First-principles data

When the band of the rock of CH3 bonded to N (mixed with the antisymmetric deformation of CH3 bonded to N; Si-N stretch of N bonded to two C and Si; the highest in wavenumber of 4 such; one mode per cell) at the reacting site after the step O-SiMe3* + SiH(NMe2)3 → O-SiH(NMe2)2* + SiMe3(NMe2) (earlier: SiMe3(NMe2) binds at O-H and loses NMe2 as HNMe2) on hydroxylated α-cristobalite SiO2(101) (single silanols, 4.9 OH/nm²) (1.6 nm² cell) is calculated with r2SCAN+rVV10 (remark: the product may have lower forms), the relative weight of the specified vibration in the band is 47 %.